{"formula": "La₆P₂SbAs₃", "sg": "Cm, No. 8", "xc": "PBEsol", "volume [Å3/atom]": 28.7}
{"formula": "Na₂ScAsSe₂S₂", "sg": "P2/m, No. 10", "case": "at the lattice parameters of Na₂ScSbSe₂S₂", "xc": "HSE06", "calculated energy band gap [eV]": 1.70}
{"formula": "W₂CoPt₉", "sg": "P4/mmm, No. 123", "xc": "r2SCAN", "bulk modulus B [GPa]": 274}
{"formula": "ScAs", "sg": "P6₃/mmc, No. 194", "xc": "PET-OMat-S (machine-learned potential)", "isotropic shear modulus μ (Hill approximation) [GPa]": 54.06, "isotropic Young's modulus in the Voigt–Reuss–Hill (VRH) scheme [GPa]": 133.0, "C11 [GPa]": 132.3, "C12 [GPa]": 47.54, "C13 [GPa]": 48.67, "C33 [GPa]": 194.8}
{"formula": "ordered AuTe₀.₅S₀.₅", "sg": "Cmc2₁, No. 36", "xc": "PBEsol", "remark": "doubtful", "mean nearest-neighbor separation [Å]": 2.514, "a-axis lattice constant [Å]": 3.947, "lattice constant b [Å]": 11.74}
{"formula": "CoSiPt₄", "sg": "Cmmm, No. 65", "xc": "TM", "DOS within ~0.2 eV of E_F [states/eV per atom]": 0.431, "spin polarisation near the Fermi level [%]": -5.82, "highest spin moment of any atom [μ_B]": 1.755}
{"formula": "Pd5PbSb", "sg": "P4/mmm", "xc": "PET-MAD-S 1.6 (machine-learned potential)", "volume [Å3/atom]": 17.9}
{"formula": "KAt", "sg": "Fm3̄m, No. 225", "xc": "HSE06", "volume [Å3/atom]": 49.1}
{"formula": "ScGaAl₂O₆", "sg": "P3̄m1, No. 164", "case": "-1.5% strain applied along the [0001] axis", "xc": "PBE0", "calculated energy band gap [eV]": 5.97}
{"formula": "Hf₂GaC", "sg": "R3m, No. 160", "case": "at a pressure of 8 GPa", "xc": "AM05", "remark": "doubtful: the average over energy may be far from the value at the Fermi level itself, and can even change the other way", "DOS within ~0.2 eV of E_F [states/eV per atom]": 0.281}
{"formula": "La2W2C3", "sg": "C2/m", "xc": "r2SCAN", "DOS within ~0.2 eV of E_F [states/eV per atom]": 0.320}
{"formula": "orthorhombic tridymite (SiO₂)", "sg": "C222₁, No. 20", "case": "ε = +2% along [100], all other strain components zero", "xc": "PET-OMat-S (machine-learned potential)", "strain energy per atom [meV/atom]": 1.427, "uniaxial stress (tension positive) [GPa]": 1.441}